Simulation summary

SrRh<sub>2</sub>Si<sub>2</sub> (#139)
functional: r2SCAN
crystallographic density D<sub>x</sub>: 6.46 g/cc
cohesive energy (E<sub>coh</sub>): 5.39 eV/atom
N(E<sub>F</sub>): 0.264 per eV per atom

CsAgZnTe<sub>2</sub> (#67)
functional: r²SCAN+rVV10
crystallographic density D<sub>x</sub>: 5.50 g/cc
energy above the lowest-energy combination of other phases: 48 meV atom⁻¹
cohesive energy (E<sub>coh</sub>): 2.79 eV/atom